Computed values

Crystal  System  Method  Remark  Result
β-Si3N4(0001) with NH2 at 6.0 × 10¹⁴ cm⁻² and NH at 6.0 × 10¹⁴ cm⁻²  reaction N-H* + N-ZnEt* → (N)2Zn* + C2H6 (later ligand exchange; following N-H* + ZnEt2 → N-ZnEt* + C2H6; the grafted Zn is bonded to one N and one NH2 of the surface), 1.50 nm² cell  transition-state theory on HSE06-D3(BJ)//r2SCAN+rVV10  r2SCAN+rVV10 missed its lab check on barriers; a lower path may exist; may be largely strain  log₁₀[k(100 °C)/s⁻¹] for the barrier-crossing step -10.1; log₁₀[k(200 °C)/s⁻¹] for the barrier-crossing step -5.2; log₁₀[k(300 °C)/s⁻¹] for the barrier-crossing step -2.0; log₁₀[k(400 °C)/s⁻¹] for the barrier-crossing step 0.2
2×1-reconstructed Ge(100) with SH and H sharing each dimer and no alternation of the SH side along the row  reaction S-H* + SiH3(NiPr2) → S-SiH3* + HNiPr2 (first ligand exchange), 1.28 nm² cell  transition-state theory on ωB97M-V//r2SCAN+rVV10  r2SCAN+rVV10 missed its lab check on barriers  log10 k_ads→TS (k in s⁻¹) at 100 °C 5.7; log10 k_ads→TS (k in s⁻¹) at 200 °C 7.1; log10 k_ads→TS (k in s⁻¹) at 300 °C 7.9; log10 k_ads→TS (k in s⁻¹) at 400 °C 8.5
α-quartz SiO2(0001) with a geminal silanol density of 9.7 × 10^14 OH/cm²  etch step (*O)SiF3 + HF(g) + NH3(g) → *OH + NH3(g) + SiF4(g) (HF breaking the last Si-O back bond, with NH3 as the proton's relay; once the site has reacted with 1 HF), 1.44 nm² cell  transition-state theory on rev-vdW-DF2//r2SCAN+rVV10  r2SCAN+rVV10 missed its lab check on barriers; a barrierless path may exist; a lower path may exist  log10 of the unimolecular rate constant in s⁻¹ at 25 °C, intermediate to transition state -8.3; log10 of the unimolecular rate constant in s⁻¹ at 250 °C, intermediate to transition state 1.3; log10 of the unimolecular rate constant in s⁻¹ at 600 °C, intermediate to transition state 6.5
InF3(01-12) facet  ligand transfer F* + GaCl3 → Cl* + GaFCl2, which hands Cl to a top In atom (originally bonded to 6 F), 1.17 nm² cell  transition-state theory on rev-vdW-DF2//r2SCAN+rVV10  r2SCAN+rVV10 missed its lab check on barriers; a higher saddle may lie on the way; the products lie above the transition state  log10 k_ads→TS (s⁻¹) at 150 °C, adsorbed state as reactant 2.8; log10 k_ads→TS (s⁻¹) at 250 °C, adsorbed state as reactant 4.5; log10 k_ads→TS (s⁻¹) at 350 °C, adsorbed state as reactant 5.6
bare monoclinic HfO2(-111)  reaction N2H4 → NHNH2* + H* (dissociative adsorption), 1.31 nm² cell  transition-state theory on HSE06-D3(BJ)//r2SCAN+rVV10  r2SCAN+rVV10 missed its lab check on barriers; a higher saddle may lie on the way  log10 surface reaction rate constant (s⁻¹, from the adsorbed state, 100 °C) 4.2; log10 surface reaction rate constant (s⁻¹, from the adsorbed state, 200 °C) 6.0; log10 surface reaction rate constant (s⁻¹, from the adsorbed state, 300 °C) 7.2; log10 surface reaction rate constant (s⁻¹, from the adsorbed state, 400 °C) 8.1
clean (001) surface of germanium with 2×1 periodicity  reaction AsH2C(CH3)3(g) → AsHC(CH3)3* + H* (dissociative adsorption; AsHC(CH3)3 goes to the Ge atom and H to the Sn atom) at neighbouring atoms of two dimers in one row (bare Ge and bare Sn), 2.56 nm² cell  transition-state theory on HSE06-D3(BJ)//r2SCAN+rVV10  r2SCAN+rVV10 missed its lab check on barriers  log10 k_ads→TS (k in s⁻¹) at 300 °C 5.4; log10 k_ads→TS (k in s⁻¹) at 400 °C 6.5; log10 k_ads→TS (k in s⁻¹) at 500 °C 7.3
TiN(111) surface with every next-layer N site occupied by NH  reaction N-H* + BCl3 → N-BCl2* + HCl (first ligand exchange), 0.93 nm² cell  transition-state theory on rev-vdW-DF2//r2SCAN+rVV10  r2SCAN+rVV10 missed its lab check on barriers  log10 k_ads→TS (k in s⁻¹) at 300 °C 7.5; log10 k_ads→TS (k in s⁻¹) at 400 °C 8.4
otherwise clean GaSb(110) surface  reaction Cl* + H* → HCl(g) (recombinative desorption) at two top atoms that face each other across a trough (Ga-Cl and Sb-H), 1.58 nm² cell  transition-state theory on ωB97M-V//r2SCAN+rVV10  r2SCAN+rVV10 missed its lab check on barriers; the products lie above the transition state  lg(k/s⁻¹) at 400 °C 7.4; lg(k/s⁻¹) at 550 °C 8.4; lg(k/s⁻¹) at 700 °C 9.1
hydroxylated α-Al2O3 (0001) with a bridging OH density of 15.3 nm⁻²  reaction O-Si(SiCl3)Cl2* + H2O → O-Si(SiCl3)Cl(OH)* + HCl (co-reactant's ligand exchange; following O-H* + Si2Cl6 → O-Si(SiCl3)Cl2* + HCl; the grafted Si is bonded to one O and two OH of the surface; SiCl3 = trichlorosilyl), 1.37 nm² cell  transition-state theory on RPBE//r2SCAN+rVV10  r2SCAN+rVV10 missed its lab check on barriers; the saddle may be that of another motion  log10 surface reaction rate constant (s⁻¹, from the adsorbed state, 300 °C) 9.0; log10 surface reaction rate constant (s⁻¹, from the adsorbed state, 400 °C) 9.5
bare TiO2 anatase (101)  reaction SiH(NMe2)3 → SiH(NMe2)2* + NMe2* (dissociative adsorption), 1.16 nm² cell  transition-state theory on HSE06-D3(BJ)//r2SCAN+rVV10  r2SCAN+rVV10 missed its lab check on barriers  log10 surface reaction rate constant (s⁻¹, from the adsorbed state, 100 °C) 2.6; log10 surface reaction rate constant (s⁻¹, from the adsorbed state, 200 °C) 4.7; log10 surface reaction rate constant (s⁻¹, from the adsorbed state, 300 °C) 6.0; log10 surface reaction rate constant (s⁻¹, from the adsorbed state, 400 °C) 7.0
Si0.5Ge0.5(100) with each Si–Ge dimer capped by OH at Si and H at Ge, alternating sides along the row  etch step (*Ge)(*GeH)(*Si)Si(OH) + HF(g) + H2O(g) → (*GeH)(*Si)SiF(OH) + *GeH + H2O(g) (HF breaking the Si-Ge back bond, with H2O as the proton's relay), at the Si that starts bonded to O at 1.66, Si at 2.36, Ge at 2.39 and Ge at 2.47 Å, whose 2.39 Å bond breaks, 1.22 nm² cell  transition-state theory on HSE06-D3(BJ)//r2SCAN+rVV10 with a ωB97M-V cluster correction  r2SCAN+rVV10 missed its lab check on barriers; one random arrangement of the alloy  log10 of the elementary-step rate constant in s⁻¹ from the adsorbed state at T = 25 °C -22.7; log10 of the elementary-step rate constant in s⁻¹ from the adsorbed state at T = 250 °C -7.7; log10 of the elementary-step rate constant in s⁻¹ from the adsorbed state at T = 600 °C 0.2
NiCl2(10-14) facet  ligand transfer Cl* + Hdmae → dmae* + HCl (dmae = 2-dimethylaminoethoxide), which hands dmae to a top Ni atom (originally bonded to 5 Cl), 1.44 nm² cell  transition-state theory on rev-vdW-DF2//r2SCAN+rVV10  r2SCAN+rVV10 missed its lab check on barriers; a higher saddle may lie on the way; a lower path may exist; the barrier may be largely the molecule's release from another site  log10 k_ads→TS (s⁻¹) at 150 °C, adsorbed state as reactant -3.4; log10 k_ads→TS (s⁻¹) at 250 °C, adsorbed state as reactant -0.2; log10 k_ads→TS (s⁻¹) at 350 °C, adsorbed state as reactant 1.9
Si(100)-(2×1), with one Br on each dimer atom  etch step (*Si)2(*SiBr)SiBr + H2O(g) + H2O(g) → (*Si)2(*SiBr)Si(OH) + HBr(g) + H2O(g) (H2O replacing Br, with a second H2O as the proton's relay), 1.18 nm² cell  transition-state theory on HSE06-D3(BJ)//r2SCAN+rVV10  r2SCAN+rVV10 missed its lab check on barriers; the products lie above the transition state  log10 of the elementary-step rate constant in s⁻¹ from the adsorbed state at T = 25 °C -2.4; log10 of the elementary-step rate constant in s⁻¹ from the adsorbed state at T = 250 °C 1.9; log10 of the elementary-step rate constant in s⁻¹ from the adsorbed state at T = 600 °C 4.1
H-precovered AlN(000-1)  reaction Mg(C5H5)2(g) + H* → MgC5H5* + C5H6(g) (exchange with a surface group; the molecule's C atom bonds to the surface group's H atom, and the rest of the molecule stays on the surface) at a surface N atom, H on three top atoms in four, 1.00 nm² cell  transition-state theory on r2SCAN+rVV10  not checked against measurements; crowded by its periodic images  log10 k_ads→TS (k in s⁻¹) at 1100 °C 8.7; log10 k_ads→TS (k in s⁻¹) at 1350 °C 9.5; log10 k_ads→TS (k in s⁻¹) at 1600 °C 10.0
otherwise clean AlAs(110) surface  reaction Al(CH3)2* → AlCH3* + CH3* (decomposition of an adsorbed fragment; the group's CH3 moves to a surface Al atom that is bonded to its site, and its Al atom bonds to a surface As atom that is two bonds from its site) at two bonded surface atoms (Al-CH3 and As-Al(CH3)2), 1.36 nm² cell  transition-state theory on RPBE//r2SCAN+rVV10  r2SCAN+rVV10 missed its lab check on barriers; the surface rearranged as it relaxed; this method's largest rise lies between other states  log10 kIS→TS (k in s⁻¹, IS = start of the path) at 400 °C 11.7; log10 kIS→TS (k in s⁻¹, IS = start of the path) at 550 °C 12.0; log10 kIS→TS (k in s⁻¹, IS = start of the path) at 700 °C 12.2
Al0.5Ga0.5N(0001) with H covering the rest of the surface  reaction NH3(g) + CH3* → NH2* + CH4(g) (exchange with a surface group; the molecule's H atom bonds to the surface group's C atom, and the rest of the molecule stays on the surface) at a surface Ga atom, H on three top atoms in four, a neighbouring Ga bears H, 1.02 nm² cell  transition-state theory on rev-vdW-DF2//r2SCAN+rVV10  not checked against measurements; one random arrangement of the alloy  log10 surface reaction rate constant (s⁻¹, from the adsorbed state, 700 °C) 6.3; log10 surface reaction rate constant (s⁻¹, from the adsorbed state, 900 °C) 7.5; log10 surface reaction rate constant (s⁻¹, from the adsorbed state, 1100 °C) 8.4
hydroxyl-terminated β-Ga2O3(010), 5.8 terminal OH and 5.8 bridging OH per nm²  reaction O-H* + GaMe2Cl → O-GaMeCl* + CH4 (first ligand exchange), 1.37 nm² cell  transition-state theory on RPBE//r2SCAN+rVV10  r2SCAN+rVV10 missed its lab check on barriers; a lower path may exist  log10 k_ads→TS (k in s⁻¹) at 400 °C 2.5
otherwise clean GaAs(110) surface  reaction C2H5* + H* → C2H6(g) (recombinative desorption) at two bonded surface atoms (Ga-C2H5 and As-H), 1.35 nm² cell  transition-state theory on rev-vdW-DF2//r2SCAN+rVV10  r2SCAN+rVV10 missed its lab check on barriers; a higher saddle may lie on the way  lg(k/s⁻¹) at 400 °C 2.9; lg(k/s⁻¹) at 550 °C 4.8; lg(k/s⁻¹) at 700 °C 6.1
hydroxylated bixbyite In2O3(111), with 3.4 bridging OH per nm²  reaction O-H* + InEt2(hmds) → O-InEt2* + SiMe3(NHSiMe3) (first ligand exchange; hmds = bis(trimethylsilyl)amido), 1.78 nm² cell  transition-state theory on r2SCAN+rVV10  this method missed its lab check on barriers; the products lie above the transition state  log10 k_ads→TS (k in s⁻¹) at 100 °C 11.4; log10 k_ads→TS (k in s⁻¹) at 200 °C 11.7; log10 k_ads→TS (k in s⁻¹) at 300 °C 12.0; log10 k_ads→TS (k in s⁻¹) at 400 °C 12.2